First-principles data

With DFT-PBEsol, we obtain for CsZnCdBO3Cl2 [R3] a D_calc of 3.333 g cm⁻³, a mean nearest-neighbour (NN) spacing of 1.970 angstrom, a unit-cell parameter a of 5.138 angstrom, a unit-cell edge length c of 28.79 angstrom, a mean nearest-neighbour (NN) distance of zinc for a coordination number of 3 of 1.948 angstrom and a mean nearest-neighbour (NN) distance of cadmium for a coordination number of 3 of 2.178 angstrom.
With DFT-r2SCAN, we obtain for Pd2CoNiSb8 [P-1] a D_calc of 8.316 g cm⁻³, a mean nearest-neighbour (NN) spacing of 2.566 angstrom, a unit-cell parameter a of 6.347 angstrom, a b-axis lattice constant of 6.404 angstrom, a unit-cell edge length c of 6.411 angstrom and a mean nearest-neighbour (NN) distance of nickel for a coordination number of 6 of 2.598 angstrom.
With DFT-PBEsol, we obtain for Fe3RuP4 [C2] a D_calc of 6.925 g cm⁻³, a mean nearest-neighbour (NN) spacing of 2.255 angstrom, a unit-cell parameter a of 5.691 angstrom, a b-axis lattice constant of 6.419 angstrom, a unit-cell edge length c of 5.693 angstrom and a β (conventional cell) of 115.2 °.
With DFT-PBEsol, we obtain for GdNi3PdIn [R3m] a D_calc of 10.23 g cm⁻³, a mean nearest-neighbour (NN) spacing of 2.621 angstrom, a unit-cell parameter a of 4.960 angstrom, a unit-cell edge length c of 12.67 angstrom, a mean nearest-neighbour (NN) distance of nickel for a coordination number of 6 of 2.504 angstrom and a mean nearest-neighbour (NN) distance of palladium for a coordination number of 6 of 2.551 angstrom.